KPb₄Se₅ [C2/m, monoclinic] by r²SCAN+rVV10 => formation energy -0.7 eV/atom
Li₂SrGeS₄ [I4̄2m, tetragonal] by r²SCAN => formation energy -1.4 eV/atom
HfTi₂O₆ [C2/m, monoclinic] by r²SCAN+U => formation energy -3.4 eV/atom
Ni3V2O8 [Cmce] by r²SCAN => formation energy -2.0 eV/atom
FePtSb4 [P21/c] by r²SCAN => formation energy -0.2 eV/atom
YCo4B [P6/mmm] by r²SCAN => formation energy -0.2 eV/atom
La24ZrTi11O60 [Pm] by r²SCAN => formation energy -3.7 eV/atom
AgIn₃As₂Te₂ [C2, monoclinic] by HSE06+D3 => formation energy -0.2 eV/atom
SrPdAl [Pbcm, orthorhombic] by r²SCAN => formation energy -0.7 eV/atom
Ga₁₅Mo₈AsO₄₈ [Fmm2, orthorhombic] by r²SCANh => formation energy -2.0 eV/atom
YCBr [C2/m] by r²SCAN+rVV10 => formation energy -1.3 eV/atom
Y₂Zn₅Si [Cmcm, orthorhombic] by r²SCAN+rVV10 => formation energy -0.5 eV/atom